DFT results

| formula | space group | case | theory | remark | result |
|---|---|---|---|---|---|
| Nb-Pd compound NbPd<sub>2</sub> | Immm | (110) face | r²SCAN | - | γ<sub>surf</sub> 2.0 J/m2 |
| hexagonal GeSb4Te7 | P-3m1 | (10-14) surface | r²SCAN+rVV10 | - | γ<sub>surf</sub> 0.4 J/m2 |
| magnesium vanadium oxide (MgV<sub>2</sub>O<sub>5</sub>) | Cmcm | start: r²SCAN | spin-polarised G0W0@r²SCAN | - | energy of the lowest unoccupied d state above the CBM (G0W0 from r2SCAN) 0.00 eV |
| cesium iron oxide (Cs<sub>2</sub>FeO<sub>4</sub>) | Pnma | (001) face | r²SCAN | - | E<sub>ads</sub>(O) from r2SCAN 3.23 eV; E<sub>ads</sub>(Cl) from r2SCAN 0.88 eV; oxygen adsorption energy minus chlorine adsorption energy with the r2SCAN meta-GGA functional 2.35 eV |
| manganese vanadium oxide (Mn<sub>5</sub>VO<sub>8</sub>) | C2/m | - | r²SCAN+U | - | ΔH<sub>f</sub> -2.2 eV atom⁻¹ |
| TiSiO4 | F-43m | - | r²SCAN | - | computed direct band gap 4.78 eV |
| calcium titanium tin oxide (CaTi<sub>2</sub>SnO<sub>6</sub>) | Pmn2<sub>1</sub> | - | HSE | - | ΔH<sub>f</sub> -2.8 eV atom⁻¹ |
| perovskite cesium cadmium fluoride(100) surface | - | - | r²SCAN | - | γ<sub>surf</sub> 0.4 J/m2 |
| SrLaMgRuO6 | Pc | (010) surface | r²SCAN | - | VBM depth below vacuum 5.1 eV |
| bismuth indium sulfide (BiIn<sub>3</sub>S<sub>6</sub>) | P2<sub>1</sub>/m | - | r²SCAN+rVV10 | - | density ρ 5.36 g/cm^3; decomposition energy (negative if stable) 25 meV atom⁻¹; E<sub>coh</sub> 3.55 eV atom⁻¹ |
| Sc5S6 | C2/m | - | r²SCAN | - | net magnetic moment μ 0.0 μB per atom |
| Ta-Sn compound Ta<sub>5</sub>Sn | Cmmm | - | r²SCAN | - | shear modulus μ 74 GPa; Young's modulus (Y) 198 GPa |
| lanthanum hafnium oxide (La<sub>2</sub>HfO<sub>5</sub>) | Pnma | - | HSE | - | computed direct band gap 5.62 eV; computed band gap with SOC 5.56 eV |
| orthorhombic LaYO3 | Pnma | - | r²SCAN | - | ΔH<sub>f</sub> -3.8 eV atom⁻¹ |
| ordered Cd<sub>0.8</sub>Zn<sub>0.2</sub>Te | I-4 | (132) face, against: Si | HSE06, as a correction to r²SCAN+rVV10 | - | HSE06 ionization potential 5.73 eV; EA (HSE06) 4.04 eV |
| hexagonal GdCu<sub>5</sub> | - | - | r²SCAN | - | density ρ 8.95 g/cm^3; decomposition energy (negative if stable) -20 meV atom⁻¹; E<sub>coh</sub> 4.08 eV atom⁻¹; DOS(E<sub>F</sub>) 0.57 per eV per atom |
| tin oxide (Sn<sub>2</sub>O<sub>3</sub>) | P2<sub>1</sub>/c | - | r²SCAN | - | E<sub>b</sub> (hydrogenic donor) 69.9 meV; orbit radius of a donor electron in the hydrogenic model 9.8 Å; static permittivity ε<sub>s</sub> in the screened Coulomb potential of a point charge 10.5 |
| Lu-Ni-Al compound Lu<sub>2</sub>Ni<sub>2</sub>Al | Immm | - | r²SCAN+rVV10 | - | cell volume per atom 17 Å³ per atom |
| Gd2InGe2 | P4/mbm | - | r²SCAN | - | bulk elastic modulus 70 GPa |
| Ta-Ga compound Ta<sub>3</sub>Ga<sub>2</sub> | P4/mbm | (211) face | r²SCAN | on (211), next to Ga and Ta | N<sub>2</sub> dissociation barrier relative to the adsorbed molecule at the r2SCAN level 0.81 eV |
| ScIn(PO4)2 | I-4m2 | - | the study of doping limits (r²SCAN, against HSE06's band edges) | - | n-type doping limit (E<sub>CBM</sub> − E<sub>F</sub>) 0.80 eV; p-type doping limit above the VBM 1.04 eV |
| Hg2SnSiAs4 | I-4 | (123) surface | r²SCAN+rVV10 | - | γ<sub>surf</sub> 0.7 J/m2 |
| mercury cadmium iron oxide (Hg<sub>11</sub>Cd<sub>12</sub>FeO<sub>24</sub>) | C2/m | - | r²SCAN | - | density ρ 8.82 g/cm^3; decomposition energy (negative if stable) 47 meV atom⁻¹; E<sub>coh</sub> 2.76 eV atom⁻¹ |
| Cu2HfSe3 | C2/m | neutral Hf vacancy, Hf-rich | r²SCAN+rVV10 | - | formation energy 5.5 eV |
| MgNi<sub>2</sub>O<sub>3</sub>(O<sub>2</sub>) | Cmcm | - | r²SCAN | - | equilibrium crystal shape (ECS) elongation 1.35; equilibrium morphology flatness 1.468; area fraction of the dominant facet family in the Wulff shape 37 %; area-averaged γ of the equilibrium crystal shape (ECS) 0.57 J/m2; formation energy of a 5-nanometer particle -1.145 eV atom⁻¹ |
| ZnAl<sub>2</sub>GeN<sub>4</sub> | Pmn2<sub>1</sub> | - | HSE | - | computed direct band gap 4.44 eV; computed band gap with SOC 4.44 eV; density ρ 4.74 g/cm^3; decomposition energy (negative if stable) -2 meV atom⁻¹ |
| Cd-Sn-Bi compound CdSnBi<sub>2</sub> | I-42d | - | r²SCAN+rVV10 | with most of the surface rearranged | equilibrium crystal shape (ECS) elongation 1.04; equilibrium morphology flatness 1; area fraction of the dominant facet family in the Wulff shape 49 %; area-averaged γ of the equilibrium crystal shape (ECS) 0.45 J/m2; formation energy of a 5-nanometer particle 0.212 eV atom⁻¹; Wulff shape sphericity Ψ 0.97 |
| tantalum niobium oxide (Ta<sub>2</sub>Nb<sub>3</sub>O<sub>12</sub>) | Pbcn | - | r²SCAN | with most of the surface rearranged | equilibrium crystal shape (ECS) elongation 1.05; equilibrium morphology flatness 1.13; area-averaged γ of the equilibrium crystal shape (ECS) 0.716 J/m2; formation energy of a 5-nanometer particle -2.751 eV atom⁻¹ |
| Fe-Ga compound FeGa<sub>3</sub> | P4<sub>2</sub>/mnm | - | r²SCAN+rVV10 | - | bulk elastic modulus 122 GPa |
| ordered In<sub>0.75</sub>Ga<sub>1.25</sub>O<sub>3</sub> | Ia-3d | phosphorus interstitial | a hydrogen-like model (on r²SCAN's band mass) | a hydrogen-like estimate | donor CTL below the CB minimum 0.01 eV |
| iron cobalt silicide (FeCoSi) | P-3m1 | - | r²SCAN | - | maximum magnetic moment on an individual atom 2.92 μ_B; magnetization 1.09 T; abs(P(E<sub>F</sub>)) 100 %; energy advantage of parallel spin alignment over the best alternative arrangement 69 meV per magnetic atom |
| Y<sub>2</sub>SbSe | Pmmn | - | r²SCAN | 100% if the elements aren't told apart | area fraction of the dominant facet family in the Wulff shape 66 % |